Task: estimate the LAK on r2SCAN geometries result for an In atom (bonded to 6 O; 2.82 Å from the defect) at interstitial H (charge -1; as a hydroxyl; nearest metals In at 2.5 Å, In at 2.7 Å, Zn at 2.8 Å, In at 2.8 Å and In at 3.1 Å) in amorphous InGaZnO4 of low density (5.24 g/cm³) (remark: such values missed their lab check, which had only other elements; a learned potential made the glass; metals trap two of the electrons, and in HSE06 such forms are almost never as stable as charge +1; includes a lasting rearrangement of the glass).
Answer: quadrupole coupling C_Q of ¹¹⁵In -216 MHz

Task: estimate the rev-vdW-DF2//r2SCAN+rVV10 result for the SF6/α-Al2O3(0001) adsorption system, fluorinated surface with 15.3 bridging fluorine atoms/nm² (coverage 0.73 per nm², intact) (remark: not checked against measurements).
Answer: adsorption energy (negative if bound) -0.16 eV

Q: What does GGA-PBEsol give for Cr_i migration in monoclinic hafnia [P21/c] (path: the lowest for long-range travel along one line, charge +3) (remark: a rival form or path lies close; the supercell may bias an open shell's anisotropy; not checked against measurements)?
A: The slope of the migration barrier with tensile biaxial strain in the (001) plane is -160 meV/% and the slope of the migration barrier with tensile strain under uniaxial stress along [100] is -26 meV/%.

Q: What does r2SCAN+rVV10 give for the reaction H* → H(g) (desorption of a radical) at a surface N adatom on H-terminated AlN(0001)-(2×2) with N adatoms (1.00 nm² cell)?
A: The length of the N-H bond before it breaks is 1.01 Å.

Q: What does ωB97M(2)//PBE0-D3(BJ) give for the gas-phase reaction Zr(CH3)2Cp2 → Zr(CH3)Cp2 + CH3 (remark: not checked against measurements)?
A: The reaction enthalpy at 298 K is 264.2 kJ/mol.

Task: estimate the ωB97M-V//ωB97X-D3(BJ) result for the gas-phase ion-pair formation e⁻ + BCl(NMe3) → B(NMe3)⁺ + Cl⁻ + e⁻ (remark: not checked against measurements).
Answer: thermochemical threshold energy at 0 K 6.41 eV

Task: estimate the GGA-PBEsol result for O-doped wurtzite Al0.75Sc0.25N with O on 6.25% of anion sites and charge-compensating vacancies on 2.08% of cation sites ((0001) film at +1% biaxial strain, one quasi-random Al35Sc12N45O3 cell, single domain) (remark: not checked against measurements).
Answer: elastic constant C11 289 GPa, elastic constant C12 133 GPa, elastic constant C13 117 GPa, elastic constant C33 203 GPa and elastic constant C44 99 GPa

Q: What does TASK on r2SCAN geometries give for Ti-doped β-Ga2O3 (C2/m, 4.17% of Ga sites substituted, 1.6×10²¹ cm⁻³) (periodic array of neutral dopants, site beside 6 O, at the undoped r2SCAN lattice, site symmetry m, no spin-orbit coupling) (remark: not checked against measurements)?
A: The mean energy of the second-lowest minority-spin Ti d level in the conduction band (above the valence band edge) is 7.41 eV, the bottom of the second-lowest minority-spin Ti d level in the conduction band (above the valence band edge) is 6.70 eV, the top of the second-lowest minority-spin Ti d level in the conduction band (above the valence band edge) is 8.86 eV, the filling of the second-lowest minority-spin Ti d level in the conduction band is 0.0 % and the share on Ti of the second-lowest minority-spin Ti d level in the conduction band is 55 %.

Q: What does r2SCAN with semicore states give for an O atom (bonded to 4 In at 2.11 to 2.35 Å) (the higher in coupling of 2 such) in amorphous InGaZnO_x (In/Ga/Zn molar ratio 10/1/1) (defect-free, quenched sample 4) (remark: such values missed their lab check; a learned potential made the glass)?
A: The quadrupole coupling C_Q of ¹⁷O is 3.43 MHz.

Q: What does r2SCAN on HSE06 geometries give for the O–P complex (O_i–P_Si) in β-silicon nitride (charge 0, spin 1/2, about Cs symmetry, nucleus: Si with 4 N at 1.73 to 1.75 Å, 3.34 Å from the atom with the most spin, mean of 2 alike)?
A: The net spin on the atom (in its Voronoi cell) is 0.000 electrons.

Task: estimate the PBEsol + transition-state theory with r2SCAN vibrations result for the Hf adatom on Si-terminated C49 HfSi2(021) (ideal cut) (remark: the same calculation in r2SCAN missed its lab check on pure metals' adatoms; a lower path may exist; another, rearranged cut of this plane is lower; this ideal face wouldn't be stable in equilibrium).
Answer: log10 of the defect's own diffusion coefficient in cm²/s at 300 °C (across [100]) -19.2, log10 of the surface mass-transport diffusivity δD in cm³/s at 100 °C (across [100], stoichiometric crystal) -62.1, log10 of the surface mass-transport diffusivity δD in cm³/s at 300 °C (across [100], stoichiometric crystal) -43.6 and log10 of the surface mass-transport diffusivity δD in cm³/s at 400 °C (across [100], stoichiometric crystal) -38.5

Task: estimate the transition-state theory on r2SCAN+rVV10 (no better than guessing on published processes) result for the initial uptake of Mo(CO)6 after the inhibitor ethanol (100 Pa; a layer with a one-molecule gap in each cell wherever it stays) on clean Mo(110) compared with amorphous SiO2 with an OH density of 4.1 nm⁻² (precursor at 10 Pa) (remark: this method missed its lab check on sticking probabilities; first steps on ideal surfaces, not a film's selectivity; one patch of a glass that a learned potential made; the slab has a lower form; this approach missed its lab check on selectivity; uptake on Mo(110) is rough).
Answer: log10 of the uptake rate on Mo(110) over that on SiO2 (150 °C) 9.9, log10 of the uptake rate on Mo(110) over that on SiO2 (250 °C) 8.8 and log10 of the uptake rate on Mo(110) over that on SiO2 (350 °C) 8.1

Task: estimate the r2SCAN+rVV10//rev-vdW-DF2 result for Ir(PF3) adsorbed on the Ir (111) facet (remark: the same calculation in rev-vdW-DF2 missed its lab check).
Answer: formation energy (against Ir(s), HF(g), PH3(g) and H2(g)) -1.84 eV

Q: What does r²SCAN give for Ni migration by the interstitial mechanism in ZrN [Fm-3m] (remark: not checked against measurements)?
A: The migration barrier (in all three dimensions) is 0.45 eV and the solution energy at the highest saddle (against bulk Ni) is 6.27 eV.

Task: estimate the optB88-vdW//rev-vdW-DF2 result for BF adsorbed on Ru(0001) (remark: the same calculation in rev-vdW-DF2 missed its lab check).
Answer: formation energy (against BH3(g), HF(g) and H2(g)) -2.84 eV

Task: estimate the ωB97M-V//ωB97X-D3(BJ) result for gaseous Ni(C2Me2)(CO)2 (name: (2-butyne)dicarbonylnickel).
Answer: change in the cation's energy on relaxing from the neutral's geometry -0.61 eV

Q: What does RPBE//r2SCAN+rVV10 give for the etch step (*Si)(*SiF)2SiF + H2O(g) → (*Si)(*SiF)SiF(OH) + *SiHF (H2O breaking the Si-Si chain bond) on Si(110), with one F on each top Si atom (1.25 nm² cell) (remark: not checked against measurements)?
A: The adsorption energy before reaction (negative if bound) is 0.03 eV and the reaction energy (from the separated reactants to the product) is 0.66 eV.

Q: What does RPBE//rev-vdW-DF2 give for CH3CO* dissociation into CH3* and CO* on Co(0001)?
A: The activation barrier from the adsorbed reactant is 0.80 eV.

Task: estimate the RPBE//rev-vdW-DF2 result for the (102) surface of PtSi [Pnma] (outer planes as cut: Si/Pt/Si2/Pt at depths of 0.0/0.1/0.4/0.7 Å, axes: 5.7 × 3.6 × 6.0 Å) (remark: not checked against measurements).
Answer: work function 4.7 eV
In experiments on PtSi (Pnma), the work function is 4.97 eV.

Q: What does ωB97X-D3(BJ) give for gaseous SiF(OEt) (name: ethoxofluorosilicon)?
A: The zero-point energy is 2.015 eV.

Q: What does PBE0-D3(BJ)//ωB97X-D3(BJ) give for an intermediate of the gas-phase ligand exchange WH2Cp2 + AlH3 → WH3Cp + AlH2Cp (singlet, with both the old and the new bonds) (remark: not checked against measurements; strong spin-orbit coupling is left out)?
A: The enthalpy at 298 K relative to the separated reactants is -22.7 kJ/mol.

Task: estimate the r2SCAN ΔSCF result for the O–S complex (O_i–S_Ge) in germanium-I (at the measured lattice, charge +2, atom: Ge with 1 O at 1.76 Å, 2 Ge at 2.44 Å and 1 S at 2.45 Å, 1.8 Å from the defect) (remark: such values missed their lab check; one k-point can split like atoms by about 0.3 eV; less sure, as charge may have moved towards the hole).
Answer: final-state (screening) part of the Ge 2p shift (relative to the perfect crystal) 0.29 eV

Task: estimate the r2SCAN + T-matrix and Boltzmann transport result for Be replacing C (Be_C) in 4H-silicon carbide (4H polytype, quasi-cubic (k) C site, charge +4, Be relaxed off the site, like an interstitial beside a vacancy, no free-carrier scattering, averaged over directions) (remark: this method missed its lab check on dopants that give free carriers; the defect's scattering is probably a little low).
Answer: lattice thermal conductivity at 300 K (1e17 defects/cm³) 427 W/(m K), lattice thermal conductivity at 300 K (1e18 defects/cm³) 415 W/(m K), lattice thermal conductivity at 300 K (1e19 defects/cm³) 341 W/(m K) and lattice thermal conductivity at 300 K (1e20 defects/cm³) 190 W/(m K)

Task: estimate the RPA@PBEsol//r2SCAN+rVV10 result for H2S on Cl-terminated Si0.5Ge0.5(100)-(2×1), with one Cl per dimer atom (coverage 0.82 per nm², intact) (remark: not checked against measurements; one random arrangement of the alloy).
Answer: adsorption energy (negative if bound) -0.12 eV